DFT results

1. PtGe<sub>2</sub>(010) surface (Pnnm), 12.4 Å film: DFT-LDA E<sub>vac</sub> − E<sub>F</sub> 4.82 eV
2. wurtzite CuCl (P63mc), (11-20) surface, 7.7 Å film: DFT-LDA (remark: doubtful: it includes the strain energy of another functional's geometry) specific surface energy 0.19 J m-2
3. In5PAs4 (Cm), Zn substituting for In (site 1 of 5), 10% Zn: optB88-vdW calculated highest occupied to lowest unoccupied eigenvalue gap 0.000 eV
4. VReB4 (P-6m2), (11-20) surface, 4.3 Å film: DFT (PBEsol) specific surface energy 3.72 J m-2
5. LiSrN (P4<sub>2</sub>/mmc), neutral interstitial Sr, 24-atom cell: DFT (PBE) (remark: doubtful) total magnetic moment per cell 0.296 μ_B, maximum local spin moment 0.011 μ_B
6. Mg<sub>2</sub>SnGeO<sub>6</sub> (R3), neutral Ge vacancy, 40-atom cell, from the pure elements: DFT (r2SCAN) (remark: doubtful: it includes the strain energy of another functional's geometry) E<sub>f</sub> 11.84 eV
7. fcc Al(001) surface, 10.0 Å film: r²SCAN+D3(BJ) specific surface energy 1.36 J m-2; vs experimental value: Al (fcc, Fm-3m): mean surface energy = 1.085 J/m² (polycrystal)
8. Sc<sub>5</sub>InN<sub>6</sub> (P-3m1), neutral Sc vacancy (site 1 of 3), 36-atom cell: DFT (PBEsol) (remark: doubtful: the moment doesn't fit the electron count, so bands are partly filled on this k-mesh) total magnetic moment per cell 1.627 μ_B, maximum local spin moment 0.299 μ_B
9. Si<sub>9</sub>C<sub>8</sub>As (R3m), far pair: GFN1-xTB (tight binding) calculated largest gap near E<sub>F</sub> 2.163 eV, calculated highest occupied to lowest unoccupied eigenvalue gap 0.000 eV
10. Pb<sub>2</sub>TeSe (Pmc2<sub>1</sub>): DFT-LDA (remark: doubtful: it includes the strain energy of another functional's geometry) ΔH<sub>f</sub> -0.40 eV/atom
11. Cd<sub>2</sub>PI(11-20) surface (P3m1), 10.9 Å film: DFT (PBE) (remark: doubtful: it includes the strain energy of another functional's geometry) specific surface energy 0.26 J m-2
12. GaAlAs<sub>2</sub>(010) surface (Cm), 6.0 Å film: DFT (PBEsol) electron affinity (EA) 5.01 eV
13. TiSiC<sub>2</sub> (P3m1), neutral Si vacancy, 36-atom cell: DFT-LDA calculated largest gap near E<sub>F</sub> 0.501 eV, calculated highest occupied to lowest unoccupied eigenvalue gap 0.000 eV
14. SnGe<sub>2</sub>SiO<sub>8</sub> (P-1): rigid-ion Morse (force field) volume per atom 9.7 Å^3/atom
15. HfZrTi<sub>2</sub>Si<sub>8</sub> (Amm2): DFT (PBE) density of states within about 0.4 eV of the Fermi energy 0.271 states/eV per atom
16. Mn3Ir (P63/mmc), (10-10) surface, 8.8 Å film: WC (remark: doubtful) density of states within about 0.2 eV of the Fermi energy 0.982 states/eV per atom
17. Zr<sub>10</sub>AlGaSn<sub>6</sub> (P-31m): DFT (r2SCAN) density of states within about 0.4 eV of the Fermi energy 0.571 states/eV per atom, ΔE<sub>mix</sub> vs. P63/mcm Zr<sub>5</sub>AlSn<sub>3</sub> and P63/mcm Zr<sub>5</sub>GaSn<sub>3</sub> 0.922 meV/atom
18. 3R-WS2 (R3m): PBE+D3(BJ) calculated VBM–CBM gap 0.92 eV; vs experimental value: optical gap = 2.07 eV (3R)
19. Mg<sub>2</sub>GeSiN<sub>4</sub> (P2<sub>1</sub>), S substituting for N (site 4 of 4), 1 in 16: DFT (PBEsol) ΔE<sub>sub</sub> 3.18 eV
20. SnGeO<sub>4</sub>(010) surface (Cmmm), 6.6 Å film: HSE06@PBE ionization potential 9.05 eV
21. CrCl<sub>3</sub> (P3<sub>2</sub>12), two-dimensional (2D) nanosheet, 1 layer: DFT-LDA electron affinity (EA) 4.98 eV
22. AgAl(11-20) surface (P-6m2), 8.9 Å film: DFT (PBEsol) (remark: doubtful: it includes the strain energy of another functional's geometry) specific surface energy 1.06 J m-2
23. indium gallium aluminum antimonide InGaAl₂Sb₄ (I4̄2m, #121): DFT (PBEsol) empirically estimated Vickers hardness 4.086 GPa, longitudinal sound velocity v<sub>l</sub> (polycrystalline) 4.180 km s⁻¹, transverse sound velocity v<sub>t</sub> of the polycrystalline aggregate 2.334 km s⁻¹, Debye temperature (elastic) 248.1 K
24. VSnS4 (P2/m), Sb substituting for Sn, 1 in 4: PET-OMat-S (machine-learned potential) (remark: not the ground state; doubtful: it includes the strain energy of another functional's geometry) ΔE<sub>sub</sub> 0.29 eV